At the r²SCAN+rVV10 level, Ba3 Br1 O5 Yb2 (space group P4/mmm) shows a ρ of 6.72 g/cm³, a formation energy ΔEcp relative to the most competing phases of -25 meV atom⁻¹, a cohesive energy (E_coh) of 5.55 eV per atom and a density of states at the Fermi energy of 0.87 per eV per atom.

At the r²SCAN level, B4 Cr1 Mo1 (space group P-6m2) shows a ρ of 6.00 g/cm³, a formation energy ΔEcp relative to the most competing phases of 156 meV atom⁻¹, a cohesive energy (E_coh) of 5.89 eV per atom and a density of states at the Fermi energy of 0.15 per eV per atom.

According to GGA-PBE, I3 La2 (space group R-3m) has a ρ of 5.35 g/cm³, a formation energy ΔEcp relative to the most competing phases of 65 meV atom⁻¹, a cohesive energy (E_coh) of 3.71 eV per atom and a density of states at the Fermi energy of 0.46 per eV per atom.

According to r²SCAN, Cd1 Nb2 Ni3 Sn3 (space group Imm2) has a ρ of 8.42 g/cm³, a formation energy ΔEcp relative to the most competing phases of 0 meV atom⁻¹ and a cohesive energy (E_coh) of 4.44 eV per atom.

According to r²SCAN, Fe4Co3Al (space group Im-3m) has a ρ of 7.52 g/cm³, a cohesive energy (E_coh) of 4.70 eV per atom and a density of states at the Fermi energy of 0.817 per eV per atom.

At the r²SCAN+U level, Cl4 Cs1 W1 (space group Cmcm) shows a ρ of 3.92 g/cm³ and a formation energy ΔEcp relative to the most competing phases of 102 meV atom⁻¹.

According to GGA-PBE, aragonite CaCO3 (space group Pnma) has a ρ of 2.85 g/cm³, a formation energy ΔEcp relative to the most competing phases of 23 meV atom⁻¹ and a cohesive energy (E_coh) of 6.08 eV per atom. Experiment gives it a density of 2.95 g/cm³ (aragonite). Experiment gives CaCO3 (R-3c) a cohesive energy of 2850 kJ/mol (standard enthalpy of atomisation).

According to r²SCAN+U+rVV10, Cr1 F6 Hg3 Se2 (space group P-3m1) has a ρ of 6.97 g/cm³ and a formation energy ΔEcp relative to the most competing phases of 82 meV atom⁻¹.

According to r²SCAN, Fe3 Mn1 P2 Zr1 (space group Pmn21) has a ρ of 6.98 g/cm³, a cohesive energy (E_coh) of 4.87 eV per atom and a density of states at the Fermi energy of 0.565 per eV per atom.

According to r²SCAN, As3 K1 Mn4 (space group P4/mmm) has a ρ of 4.56 g/cm³ and a cohesive energy (E_coh) of 3.36 eV per atom.

At the r²SCAN level, Ca2Co2GaGe5 (space group Ibam) (no spin) shows a ρ of 5.86 g/cm³, a cohesive energy (E_coh) of 3.91 eV per atom and a density of states at the Fermi energy of 0.427 per eV per atom.

At the r²SCAN level, Fe1 Pd3 S6 Tl2 (space group P-3m1) shows a ρ of 6.37 g/cm³, a formation energy ΔEcp relative to the most competing phases of 31 meV atom⁻¹ and a cohesive energy (E_coh) of 3.71 eV per atom.

At the rev-vdW-DF2 level, Br6 Cs2 Ga1 Sb1 (space group R-3) shows a ρ of 4.22 g/cm³ and a formation energy ΔEcp relative to the most competing phases of 53 meV atom⁻¹.

At the r²SCAN level, Au2 Ho3 Mg3 Rh1 (space group P-62m) shows a ρ of 9.08 g/cm³, a formation energy ΔEcp relative to the most competing phases of 25 meV atom⁻¹ and a density of states at the Fermi energy of 0.89 per eV per atom.

At the r²SCAN level, Au1 Li1 O2 (space group I4122) shows a ρ of 8.34 g/cm³ and a cohesive energy (E_coh) of 3.68 eV per atom.

At the r²SCAN+U level, Co1 F4 Rb1 (space group P21/c) shows a ρ of 4.08 g/cm³ and a formation energy ΔEcp relative to the most competing phases of -35 meV atom⁻¹.